{"formula": "CH₃C(CH₃)NH(ads) on CoSi(100) with Co/Si termination", "xc": "r2SCAN+rVV10//rev-vdW-DF2", "remark": "the same calculation in rev-vdW-DF2 missed its lab check; the slab's lower magnetic state isn't used", "adsorption energy E_ads (negative = bound) [eV]": -1.96, "formation energy relative to CH₄(g), NH₃(g) and H₂(g) [eV]": 1.56}
{"formula": "alpha-Ge", "case": "Ca_Ge, q = -2, Ca relaxed off-site to a vacancy–interstitial-like geometry, no electron–phonon scattering, defect density 1e20 cm⁻³", "xc": "HSE06 (partly with r2SCAN force constants) + T-matrix and Boltzmann transport", "remark": "the same calculation in r2SCAN missed its lab check on dopants that give free carriers; from a small supercell, whose images affect the defect strongly", "relative lowering of the 300 K lattice thermal conductivity [%]": 61, "excess thermal resistivity at 300 K [m K/kW]": 23}